Simulation summary

PBEsol run on MoTiNb2 in Fm-3m finished: volume = 16.5 Å³ per atom
PET-OMat-S (machine-learned potential) run on Rb2KInIBr3 in Pm finished: volume = 42.6 Å³ per atom